Crystal	Space group	System	Theory	Remark	Result
VCo3	I4/mmm	-	MACE-MPA-0 (machine-learned potential)	-	formation energy from the elements -0.13 eV per atom
LiIn2Ge2	No. 141	-	rSCAN	doubtful	N(E) within ~0.2 eV of EF 0.289 states/eV per atom
Sb2SeTe2	-	ultrathin sheet, strained +0.5% along both in-plane axes	HSE06@PBE	doubtful: the step to a band edge, which was taken from another method's bands, may not hold here	calculated energy gap 1.16 eV
HfTi3O8	Cm	+2.4% biaxial strain in the (001) plane	HSE	-	calculated Eg (direct) 4.010 eV